First-principles data

[HSE06 (relaxed in HSE06)] N_O in amorphous In-Zn oxide (In:Zn = 1:2), nearest neighbors of the original O atom: Zn (2.00 Å), In (2.08 Å), Zn (2.09 Å), In (2.09 Å) (remark: a learned potential made the glass; not checked against measurements, and a related check on crystals missed; one site in one model; may include the glass's own relaxation; includes a lasting rearrangement of the glass): effective electron correlation energy (U) = -0.58 eV
[r2SCAN] near-interface O vacancy in GeO2/Ge(001), distance to interface 2 = 4.9 Å, in a-GeO2, Ge coordination number 2 (remark: one site in one model; not converged with the cell's size; the same calculation in HSE06 missed its lab check): effective correlation energy U_eff at charge state +1 = -0.03 eV, effective correlation energy U_eff at charge state 0 = 1.18 eV
[r2SCAN] missing O atom near the interface of amorphous ZrO2 with amorphous Al2O3, distance to interface 1 = 4.2 Å, in a-ZrO2, Zr coordination number 3 (remark: one site in one model; the same calculation in HSE06 missed its lab check): effective correlation energy U_eff at charge state 0 = 0.30 eV
[r2SCAN] interstitial O2 in an amorphous In–Ga–Zn oxide with atomic ratio In:Ga:Zn = 5:1:3, averaged over sites neighbouring voids (remark: a learned potential made the glass; not checked against measurements, and a related check on crystals missed; the sites that gave a value needn't be typical): effective electron correlation energy (U) = 0.36 eV
[HSE06] N_O in a-InGaZnO4, O site with Zn–O = 1.91 Å and In–O = 2.09, 2.18, 2.27 Å before defect formation (remark: a learned potential made the glass; not checked against measurements, and a related check on crystals missed; a single hole may be bound too weakly; one site in one model): effective electron correlation energy (U) = 0.54 eV
[HSE06] V_N near the interface of coherently strained Al0.25Ga0.75N on GaN(0001), d = 4.2 Å from interface 1 into GaN, (0001) Ga-face of GaN abutting Al0.25Ga0.75N, NN: 4 Ga (remark: one site in one model; this method missed its lab check): effective correlation energy U_eff at charge state +2 = -0.10 eV, effective correlation energy U_eff at charge state +1 = 2.68 eV, effective correlation energy U_eff at charge state 0 = 0.06 eV
[HISS] an O vacancy near the interface of SiO2 on 4H-SiC(11-20), 0.6 Å into the amorphous SiO2 from interface 2, at a site bonded to 1 C + 1 Si (remark: one site in one model; the same calculation in HSE06 missed its lab check): effective correlation energy U_eff at charge state +1 = 1.93 eV
[DD-PBE0] N occupying the oxygen site in amorphous 2:1:3 In-Ga-Zn oxide, site: O, original bond lengths: O–Zn 1.94 and 1.97 Å, O–In 2.12 and 2.27 Å (remark: a learned potential made the glass; not checked against measurements, and a related check on crystals missed; a single hole may be bound too weakly; one site in one model): effective electron correlation energy (U) = -0.03 eV
[TASK] near-interface V_N, Si3N4 on the polar faces of GaN, a-Si3N4/GaN(0001) Ga-face, interface 1, 5.1 Å into the a-Si3N4, site bonded to 3 Si (remark: one site in one model; includes a wider rearrangement of the stack; the same calculation in HSE06 missed its lab check): effective correlation energy U_eff at charge state 0 = 0.51 eV
[r2SCAN] an O vacancy near the interface of amorphous Al2O3 on amorphous SiO2, 5.4 Å into the amorphous Al2O3 from interface 2, at a site bonded to 2 Al (remark: one site in one model; a nearby site is lower; a lower state of another sort isn't counted; includes a wider rearrangement of the stack; not converged with the cell's size; a lower structure may be missing; the same calculation in HSE06 missed its lab check): effective correlation energy U_eff at charge state +1 = -1.32 eV
[TASK] O vacancy near the interface of HfO2 on SiO2 on Si(001), Si(001)/a-SiO2, lower interface (#4), 2.2 Å into the SiO2, bonded to 2 Si (remark: one site in one model; a nearby site is lower; a lower state of another sort isn't counted; the same calculation in HSE06 missed its lab check): effective correlation energy U_eff at charge state +1 = 0.12 eV
[HSE06 (relaxed in HSE06)] N_O in amorphous In-Ga oxide (In:Ga = 1:5), site: O, original bonds: O–Ga 1.87 Å, O–Ga 1.89 Å, O–In 2.13 Å (remark: a learned potential made the glass; not checked against measurements, and a related check on crystals missed; one site in one model): effective electron correlation energy (U) = -0.26 eV
[HSE06] O at an interstitial site in amorphous In-Ga oxide (In:Ga = 1:1 at. ratio), site whose q = 0 optimized structure is a peroxide, cation distances 1.92 Å (Ga) and 2.27 Å (In) for one O, 1.91 and 2.05 Å (both Ga) for the other (remark: a learned potential made the glass; not checked against measurements, and a related check on crystals missed; a single hole may be bound too weakly; one site in one model): effective electron correlation energy (U) = -0.92 eV
[HSE06] interstitial O in amorphous In-Ga-Zn oxide (In:Ga:Zn = 5:1:6), at a site where it rests at charge 0 as a peroxide ion, with O bonded to Zn at 2.04 Å, In at 2.22 Å, and O bonded to In at 2.36 Å, In at 2.44 Å, In at 2.47 Å (remark: a learned potential made the glass; not checked against measurements, and a related check on crystals missed; a single hole may be bound too weakly; one site in one model; includes a lasting rearrangement of the glass): effective electron correlation energy (U) = -0.98 eV
[r2SCAN] extra H atom at an interstitial site near the amorphous HfO2/amorphous In3GaZn2O8 interface, site in a-HfO2 at 6.2 Å from interface no. 2, bound to 1 O in the +1 state and to 3 Hf in the -1 state (remark: one site in one model; the H stays a proton, with its electrons on the stack's own atoms; a charge may be bound only by the small cell; the same calculation in HSE06 missed its lab check): effective correlation energy U_eff at charge state 0 = -3.94 eV
[DD-PBE0] peroxide-type STH defect (q = +2) in a-InGaZnO (In/Ga/Zn = 10/1/1), on atoms up to a few Å from a valence-band-edge O atom initially bound to Zn at 1.99 Å and to In at 2.00 and 2.05 Å (remark: a learned potential made the glass; not checked against measurements, and a related check on crystals missed; a single hole may be bound too weakly; one site in one model; includes a lasting rearrangement of the glass; a lower form of another sort isn't counted): effective electron correlation energy (U) = -0.75 eV
[r2SCAN] extra H atom at an interstitial site near the amorphous HfO2/amorphous InGaZnO4 interface, depth of 5.4 Å in amorphous InGaZnO4 from interface 2, 1 O neighbor(s) in charge state +1, 1 O neighbor(s) in charge state -1 (remark: one site in one model; the H stays a proton, with its electrons on the stack's own atoms; its depth differs with its charge; the same calculation in HSE06 missed its lab check): effective correlation energy U_eff at charge state 0 = -1.80 eV
[r2SCAN] N on O's site in amorphous In-Zn oxide (In:Zn = 2:1), at an O site originally bonded to In at 2.07 Å, In at 2.15 Å, In at 2.23 Å, In at 2.52 Å (remark: a learned potential made the glass; not checked against measurements, and a related check on crystals missed; a single hole may be bound too weakly; one site in one model): effective electron correlation energy (U) = -0.28 eV
[HSE06] interface-adjacent O vacancy in the Al2O3/4H-SiC(0001) heterostructure, 2.2 Å into amorphous Al2O3 from interface 2 (C face, (000-1), of 4H-SiC), site bonded to 3 Al (remark: one site in one model; includes a wider rearrangement of the stack; not converged with the cell's size; a lower structure may be missing; this method missed its lab check): effective correlation energy U_eff at charge state +1 = -0.01 eV
[HSE06] N_O in amorphous In-Zn oxide (In:Zn = 5:1), O site, originally CN = 3 with r(O–In) = 2.09, 2.10, 2.16 Å (remark: a learned potential made the glass; not checked against measurements, and a related check on crystals missed; a single hole may be bound too weakly; one site in one model; may include the glass's own relaxation): effective electron correlation energy (U) = -1.05 eV
[HSE06] interstitial oxygen in amorphous indium gallium zinc oxide (In:Ga:Zn = 1:2:1), site relaxing to an O–O peroxide dimer in the 0 charge state, with neighbors Ga at 1.89 Å and Zn at 2.09 Å on one end, Zn at 2.03 Å and In at 2.16 Å on the other (remark: a learned potential made the glass; not checked against measurements, and a related check on crystals missed; a single hole may be bound too weakly; one site in one model; a lower form of another sort isn't counted): effective electron correlation energy (U) = -1.66 eV
[TASK] missing O atom near the interface of amorphous Al2O3 with amorphous InGaZn4O7, distance to interface 2 = 2.1 Å, in a-Al2O3, Al coordination number 3 (remark: one site in one model; a nearby site is lower; a lower state of another sort isn't counted; not converged with the cell's size; a lower structure may be missing; the same calculation in HSE06 missed its lab check): effective correlation energy U_eff at charge state +1 = -1.52 eV
[HISS] interstitial O2 in an amorphous In–Ga–Zn oxide with atomic ratio In:Ga:Zn = 3:2:1, at the edge of a void, settling at charge 0 as a triplet O2 molecule attached by a 2.36 Å O–Zn bond, the remaining O having zero metal coordination (remark: a learned potential made the glass; not checked against measurements, and a related check on crystals missed; one site in one model): effective electron correlation energy (U) = 0.17 eV
[HSE06] extra O atom at an interstitial site near the amorphous Al2O3/amorphous InGa3Zn2O8 interface, 1.2 Å into the amorphous Al2O3 from interface 2, bonded to 1 Ga + 1 O + 1 Zn at charge +2, bonded to 2 Al + 1 Zn at charge -2 (remark: one site in one model; not converged with the cell's size; its depth differs with its charge; this method missed its lab check): effective correlation energy U_eff at charge state +1 = 0.03 eV, effective correlation energy U_eff at charge state 0 = 2.03 eV
[r2SCAN] Si dangling bond (three O back bonds) near the SiO2/Si(001) interface (model 2), a-SiO2 side of interface 1, d = 2.6 Å (remark: one site in one model; its depth differs with its charge; the same calculation in HSE06 missed its lab check): effective correlation energy U_eff at charge state 0 = 1.59 eV
[r2SCAN] missing O atom near the SiO2-on-Si3N4 interface, distance to interface 1 = 5.1 Å, in a-SiO2, Si coordination number 2 (remark: one site in one model; includes a wider rearrangement of the stack; not converged with the cell's size; the same calculation in HSE06 missed its lab check): effective correlation energy U_eff at charge state +1 = 0.25 eV
[DD-PBE0] N occupying the oxygen site in amorphous 4:2:3 In-Ga-Zn oxide, where the removed O had bonds to Ga (1.88 Å), Zn (2.05 and 2.06 Å) and In (2.41 Å) (remark: a learned potential made the glass; not checked against measurements, and a related check on crystals missed; a single hole may be bound too weakly; one site in one model): effective electron correlation energy (U) = -0.63 eV
[r2SCAN] interstitial O2 in an amorphous In–Ga–Zn oxide with atomic ratio In:Ga:Zn = 1:1:2, void-adjacent site whose q = 0 configuration is triplet O2 with neither O metal-bound (remark: a learned potential made the glass; not checked against measurements, and a related check on crystals missed; one site in one model; includes a lasting rearrangement of the glass): effective electron correlation energy (U) = -0.53 eV
[r2SCAN] O vacancy near the interface of m-HfO2(001) on a-SiO2, 0.5 Å into the monoclinic HfO2 from interface 2, at a site bonded to 2 Hf + 1 Si (remark: one site in one model; includes a wider rearrangement of the stack; the same calculation in HSE06 missed its lab check): effective correlation energy U_eff at charge state +1 = 0.09 eV, effective correlation energy U_eff at charge state 0 = 1.79 eV
[r2SCAN] V_N near the interface of coherently strained Al0.5Ga0.5N on GaN(0001), GaN (000-1) N-face against Al0.5Ga0.5N, interface 2, 6.2 Å into GaN, site bonded to 4 Ga (remark: one site in one model; the same calculation in HSE06 missed its lab check): effective correlation energy U_eff at charge state +2 = -0.03 eV, effective correlation energy U_eff at charge state +1 = 2.57 eV, effective correlation energy U_eff at charge state 0 = 0.15 eV
[TASK] extra H atom at an interstitial site near the amorphous Al2O3/amorphous InGaZnO4 interface, site in a-Al2O3 at 5.2 Å from interface no. 2, bound to 1 O in the +1 state and to 3 Al in the -1 state (remark: one site in one model; its depth differs with its charge; the same calculation in HSE06 missed its lab check): effective correlation energy U_eff at charge state 0 = -3.53 eV
[HISS] molecule of O2 occupying an interstice in an amorphous oxide of Ga and Zn in the atomic ratio 1:5, site next to a void, relaxing at q = 0 to triplet O2 with one O–Zn bond of 2.38 Å and no metal bond on the other O (remark: a learned potential made the glass; not checked against measurements, and a related check on crystals missed; one site in one model; includes a lasting rearrangement of the glass): effective electron correlation energy (U) = 0.57 eV